First-principles data

Compound & Functional & Remark & Result \\
\hline
zinc tungstate (010)/Cs2P3(001) heterointerface & r²SCAN+rVV10 with HSE06 band edges & - & hole barrier from ZnWO4 into Cs2P3 -3.92 eV; electron barrier from Cs2P3 into ZnWO4 -0.962 eV \\
film of Ta2AlC(0001) on calcium cyanamide (11-20), coincidence cell 3 & r²SCAN+rVV10 & - & shortest film–substrate distance 2.03 Å; interface dipole barrier 2.67 eV \\
film of cubic niobium nitride (100) on LaAsTe(001) & r²SCAN+rVV10 & this method failed a lab check: work of separation & work of separation (WoS) 1.06 J/m² \\
P63/mmc Zn(0001) on I4/mmm MoSi2(110) & r²SCAN+rVV10 & - & work of separation (WoS) 2.23 J/m²; shortest film–substrate distance 2.66 Å; contact potential difference V_CPD -0.0372 eV \\
aluminum arsenide (110)/ZrGeTe4(010) heterointerface & r²SCAN+rVV10 with HSE06 band edges & - & hole barrier from AlAs into ZrGeTe4 -0.307 eV; electron barrier from ZrGeTe4 into AlAs 1.03 eV \\
film of rhodium(111) on tetragonal hafnium oxide (101) & r²SCAN+rVV10 & - & shortest film–substrate distance 2.07 Å; interface dipole barrier 0.210 eV \\
film of cubic tantalum nitride (100) on Ta4N5(001) & r²SCAN+rVV10 & - & work of separation (WoS) 3.53 J/m²; shortest film–substrate distance 2.12 Å; contact potential difference V_CPD 0.364 eV \\
La0.5Y0.5Al0.75Sc0.25O3/KTaO3 on SrTiO3(001) & a dielectric-dependent hybrid with spin–orbit coupling & - & hole barrier from La0.5Y0.5Al0.75Sc0.25O3 into KTaO3 0.0618 eV; calculated band gap Eg of La0.5Y0.5Al0.75Sc0.25O3 6.89 eV; calculated band gap Eg of KTaO3 3.85 eV \\